{"formula": "α-cristobalite SiO2(101) with 4.9 Si-CH3 per nm²", "case": "O atom (in C5H8O2; bonded to C, and to Si of the surface; accepting an H bond from O) of reacted acetylacetone (enol) (turned into C6H11O2 (with CH3 from the slab, on Si)), coverage 0.61 per nm²", "xc": "r2SCAN ΔSCF on r2SCAN+rVV10 geometries", "remark": "its lab check passed, but had no case like this; other products may be lower", "O 1s XPS peak position on a binding-energy scale zeroed at the adsorbate-free surface's vacuum level and calibrated with one measured line [eV]": 536.79, "O 1s binding energy shift relative to the substrate peak [eV]": -0.03, "initial-state O 1s chemical shift referenced to the substrate signal [eV]": 0.36, "ΔBE_final(O 1s) vs. substrate peak [eV]": -0.39}